{"compound": "epsilon-cobalt monosilicide", "system": "W_Co", "method": "DFT (PBEsol)", "remark": "not checked against measurements", "Ω_rel [Å^3]": 10.6, "on-site magnetic moment of the solute [μ_B]": 0.0, "defect-induced change in total magnetic moment [μ_B]": 0.0, "rate of change of formation energy with (001) in-plane biaxial tensile strain [meV/%]": -194, "dE_f/dε (uniaxial stress ∥ [100], tensile ε > 0) [meV/%]": -70}
{"compound": "indium gallium zinc oxide", "space_group": "P2/m", "system": "Mg_Zn, with its cations ordered, in its lowest form at each charge", "method": "DD-r2SCAN", "remark": "not checked against measurements", "defect relaxation volume for q = 0 [Å^3]": -0.6, "dE_f/dε for biaxial strain in the (001) plane, tension positive, q = 0 [meV/%]": -11, "formation energy change per unit tensile strain under [100] uniaxial stress, defect charge 0 [meV/%]": -6}
{"compound": "ZrSiO4", "space_group": "I41/amd", "system": "N on O's site, in its lowest form at each charge", "method": "r2SCAN meta-GGA", "remark": "not checked against measurements", "defect relaxation volume for q = 0 [Å^3]": 2.6}
{"compound": "wurtzite aluminium nitride", "space_group": "P63mc", "system": "Ta_Al, in its lowest form at each charge", "method": "DD-r2SCAN", "remark": "not checked against measurements", "defect relaxation volume for q = 0 [Å^3]": 7.3, "dE_f/dε for biaxial strain in the (001) plane, tension positive, q = 0 [meV/%]": -251, "formation energy change per unit tensile strain under [100] uniaxial stress, defect charge 0 [meV/%]": -89}
{"compound": "diamond cubic elemental silicon", "system": "W_i, in the lowest form on its migration path", "method": "r2SCAN meta-GGA", "remark": "this method missed its lab check", "defect relaxation volume for q = 0 [Å^3]": 2.4}
{"compound": "HfO2", "space_group": "Pca21", "system": "interstitial Mn, in the lowest form on its migration path", "method": "DFT (PBEsol)", "remark": "depends on the cell's size; not checked against measurements", "relaxation volume at charge +3, Fermi level at the top of the valence band [Å^3]": 13.0, "relaxation volume in charge state +3 with the Fermi level at the conduction band minimum [Å^3]": 18.5}
{"compound": "α-aluminum(III) oxide", "system": "As_O, in its lowest form at each charge", "method": "HSE06 hybrid DFT", "remark": "not checked against measurements", "defect relaxation volume for q = 0 [Å^3]": 19.6}
{"compound": "alpha-quartz SiO2", "space_group": "P3221", "system": "Sb on Si's site, in its lowest form at each charge", "method": "HSE06 hybrid DFT", "remark": "not checked against measurements", "relaxation volume at charge -1, Fermi level at the top of the valence band [Å^3]": 29.2, "relaxation volume in charge state -1 with the Fermi level at the conduction band minimum [Å^3]": 12.4, "rate of change of the formation energy with equibiaxial tensile strain in (001), charge -1, Fermi level at the top of the valence band [meV/%]": -70, "strain derivative of the defect formation energy for uniaxial stress along [100] (tensile strain positive), charge state -1, EF at the VBM, minimum over defect orientations [meV/%]": -38, "max. dE_f/dε over orientations (uniaxial stress ∥ [100], tensile ε > 0, q = -1, EF = E_VBM) [meV/%]": -24}
{"compound": "β-trisilicon tetranitride", "system": "Nb_Si, in its lowest form at each charge", "method": "DD-r2SCAN", "remark": "not checked against measurements", "relaxation volume at charge +1, Fermi level at the top of the valence band [Å^3]": 9.0, "relaxation volume in charge state +1 with the Fermi level at the conduction band minimum [Å^3]": 11.2, "rate of change of the formation energy with equibiaxial tensile strain in (001), charge +1, Fermi level at the top of the valence band [meV/%]": -194, "strain derivative of the defect formation energy for uniaxial stress along [100] (tensile strain positive), charge state +1, EF at the VBM, minimum over defect orientations [meV/%]": -95, "max. dE_f/dε over orientations (uniaxial stress ∥ [100], tensile ε > 0, q = +1, EF = E_VBM) [meV/%]": -29}
{"compound": "cubic boron nitride", "system": "F_i, in the lowest form on its migration path", "method": "DD-r2SCAN", "remark": "depends on the cell's size; not checked against measurements", "relaxation volume at charge +1, Fermi level at the top of the valence band [Å^3]": 10.2, "relaxation volume in charge state +1 with the Fermi level at the conduction band minimum [Å^3]": 10.8}
{"compound": "wurtzite gallium mononitride", "system": "nearest-neighbor Va_Ga–Fe_Ga pair, in the lowest form on its migration path", "method": "DFT (PBEsol)", "remark": "a rival form or path lies close; not checked against measurements", "relaxation volume at charge -3, Fermi level at the top of the valence band [Å^3]": 4.3, "relaxation volume in charge state -3 with the Fermi level at the conduction band minimum [Å^3]": -12.5}
{"compound": "face-centered cubic aluminium", "system": "Nb_Al", "method": "r2SCAN meta-GGA", "remark": "the same calculation in PBEsol missed its lab check", "Ω_rel [Å^3]": 2.3, "rate of change of formation energy with (111) in-plane biaxial tensile strain [meV/%]": -16, "dE_f/dε (uniaxial stress ∥ [100], tensile ε > 0) [meV/%]": -4}
{"compound": "beta-carborundum", "system": "Ca_i, in the lowest form on its migration path", "method": "r2SCAN meta-GGA", "remark": "a rival form or path lies close; not checked against measurements", "relaxation volume at charge +2, Fermi level at the top of the valence band [Å^3]": 21.2, "relaxation volume in charge state +2 with the Fermi level at the conduction band minimum [Å^3]": 20.3}
{"compound": "B2 nickel monoaluminide", "space_group": "Pm-3m", "system": "Au_Ni", "method": "r2SCAN meta-GGA", "remark": "not checked against measurements", "Ω_rel [Å^3]": 8.8, "rate of change of formation energy with (001) in-plane biaxial tensile strain [meV/%]": -70, "dE_f/dε (uniaxial stress ∥ [100], tensile ε > 0) [meV/%]": -21}
{"compound": "WAl5", "space_group": "P6322", "system": "Cl_i", "method": "r2SCAN meta-GGA", "defect relaxation volume (216-site supercell) [Å^3]": 25.5, "minimum interatomic distance between the defect atom and Al [Å]": 2.20}
{"compound": "monoclinic zirconium(IV) oxide", "system": "nearest-neighbor F_O–Cl_O pair, in its lowest form at each charge", "method": "DD-r2SCAN", "remark": "not checked against measurements", "defect relaxation volume for q = 0 [Å^3]": 5.0, "dE_f/dε for biaxial strain in the (001) plane, tension positive, q = 0 [meV/%]": -231, "formation energy change per unit tensile strain under [100] uniaxial stress, defect charge 0 [meV/%]": -8}
{"compound": "trinickel silicide", "space_group": "Pm-3m", "system": "off-center substitutional O at the Si site", "method": "r2SCAN meta-GGA", "defect relaxation volume (216-site supercell) [Å^3]": 2.6, "minimum interatomic distance between the defect atom and Ni [Å]": 1.92, "displacement of the O defect atom from its site center [Å]": 0.88, "net atomic charge of the O defect atom from Bader analysis [e]": -0.97}
{"compound": "dipalladium silicide", "space_group": "P-62m", "system": "Si_Pd, the 3f Pd site", "method": "r2SCAN meta-GGA", "remark": "the crystal distorts easily, so it may depend on the cell; may depend on the cell's size", "defect relaxation volume (180-site supercell) [Å^3]": 4.3, "minimum interatomic distance between the defect atom and Pd [Å]": 2.54, "displacement of the Si defect atom from its site center [Å]": 0.12, "net atomic charge of the Si defect atom from Bader analysis [e]": 0.53}
{"compound": "W", "space_group": "Im-3m", "system": "Cl trapped at a vacancy, Cl next to 9 W", "method": "r2SCAN meta-GGA", "remark": "rough, from a coarse k-mesh", "Ω_rel [Å^3]": 0.4}
{"compound": "molybdenum", "space_group": "Im-3m", "system": "bound vacancy–helium pair, He next to 14 Mo", "method": "r2SCAN meta-GGA", "remark": "rough, from a coarse k-mesh", "Ω_rel [Å^3]": -3.1}
{"compound": "zinc-blende InP", "space_group": "F-43m", "system": "interstitial H, in its lowest form at each charge", "method": "r2SCAN meta-GGA", "relaxation volume at charge -1, Fermi level at the top of the valence band [Å^3]": 0.8, "relaxation volume in charge state -1 with the Fermi level at the conduction band minimum [Å^3]": -12.8, "rate of change of the formation energy with equibiaxial tensile strain in (001), charge -1, Fermi level at the top of the valence band [meV/%]": -3, "strain derivative of the defect formation energy for uniaxial stress along [110] (tensile strain positive), charge state -1, EF at the VBM, minimum over defect orientations [meV/%]": -7, "max. dE_f/dε over orientations (uniaxial stress ∥ [110], tensile ε > 0, q = -1, EF = E_VBM) [meV/%]": 4}
{"compound": "cubic yttrium sesquioxide", "space_group": "Ia-3", "system": "Ni_Y, in its lowest form at each charge", "method": "HSE06 hybrid DFT", "remark": "not checked against measurements", "defect relaxation volume for q = 0 [Å^3]": -13.2}
{"compound": "theta-tantalum(III) nitride", "system": "Zr_Ta", "method": "r2SCAN meta-GGA", "remark": "a doubtful electronic state; not checked against measurements", "Ω_rel [Å^3]": 3.2, "rate of change of formation energy with (001) in-plane biaxial tensile strain [meV/%]": -131, "dE_f/dε (uniaxial stress ∥ [100], tensile ε > 0) [meV/%]": -46}
{"compound": "Ir", "space_group": "Fm-3m", "system": "S migration by the interstitial mechanism, at the highest saddle for diffusion in three dimensions, S next to 4 Ir", "method": "r2SCAN meta-GGA", "remark": "rough, from a coarse k-mesh", "Ω_rel [Å^3]": 21.7}
{"compound": "zinc-blende ZnS", "space_group": "F-43m", "system": "nearest-neighbor Va_Zn–Va_Zn pair, in its lowest form at each charge", "method": "DD-r2SCAN", "remark": "the pair may not be bound; not checked against measurements", "relaxation volume at charge -3, Fermi level at the top of the valence band [Å^3]": -13.0, "relaxation volume in charge state -3 with the Fermi level at the conduction band minimum [Å^3]": -42.6, "(dE_f/dε_∥)_min over orientations, (001) biaxial strain, tension positive, q = -3, EF = E_VBM [meV/%]": 48, "max. slope of formation energy vs. (001) biaxial tensile strain across orientational variants of the defect, q = -3, EF = VBM [meV/%]": 59, "strain derivative of the defect formation energy for uniaxial stress along [110] (tensile strain positive), charge state -3, EF at the VBM, minimum over defect orientations [meV/%]": 14, "max. dE_f/dε over orientations (uniaxial stress ∥ [110], tensile ε > 0, q = -3, EF = E_VBM) [meV/%]": 46}
{"compound": "L12 scandium trialuminide", "system": "Y_Al", "method": "DFT (PBEsol)", "remark": "not checked against measurements", "Ω_rel [Å^3]": 19.1, "lower bound over defect orientations of the formation energy change per unit tensile biaxial strain in the (001) plane [meV/%]": -176, "upper bound over defect orientations of the formation energy change per unit tensile biaxial strain in the (001) plane [meV/%]": -169, "lowest slope of formation energy vs. tensile strain among defect orientations, uniaxial stress along [100] [meV/%]": -72, "strain derivative of the defect formation energy for uniaxial stress along [100] (tensile strain positive), maximum over defect orientations [meV/%]": -67}
{"compound": "bcc columbium", "system": "nearest-neighbor Va_Nb–Ge_Nb pair, in the lowest form on its migration path", "method": "DFT (PBEsol)", "remark": "this method missed its lab check", "Ω_rel [Å^3]": -11.6}
{"compound": "AlOs", "space_group": "Pm-3m", "system": "Os_i", "method": "r2SCAN meta-GGA", "remark": "a host atom left its site as it relaxed", "defect relaxation volume (216-site supercell) [Å^3]": 29.6, "minimum interatomic distance between the defect atom and Al [Å]": 2.18, "net atomic charge of the Os defect atom from Bader analysis [e]": -1.49}
{"compound": "zinc-blende gallium monophosphide", "system": "O_P, in its lowest form at each charge", "method": "HSE06 hybrid DFT", "remark": "not checked against measurements", "defect relaxation volume for q = 0 [Å^3]": -12.7, "dE_f/dε for biaxial strain in the (001) plane, tension positive, q = 0 [meV/%]": 79, "minimum ∂E_form/∂ε over orientations, uniaxial tension along [110] with lateral relaxation, charge state 0 [meV/%]": 2, "maximum ∂E_form/∂ε over orientations, uniaxial tension along [110] with lateral relaxation, charge state 0 [meV/%]": 75}
{"compound": "rock-salt titanium(IV) carbide", "space_group": "Fm-3m", "system": "He_i, in the lowest form on its migration path", "method": "DFT (PBEsol)", "remark": "not checked against measurements", "Ω_rel [Å^3]": 5.9}
{"compound": "zirconium monosilicide", "space_group": "Cmcm", "system": "Va_Zr", "method": "r2SCAN meta-GGA", "defect relaxation volume (96-site supercell) [Å^3]": -2.2}
{"compound": "nickel disilicide", "space_group": "Fm-3m", "system": "Si_i, having pushed one Ni off its site", "method": "r2SCAN meta-GGA", "remark": "the real crystal may never be dilute in its defects; another form may be the real one", "defect relaxation volume (192-site supercell) [Å^3]": 26.5, "minimum interatomic distance between the defect atom and Ni [Å]": 2.10, "net atomic charge of the Si defect atom from Bader analysis [e]": 0.77}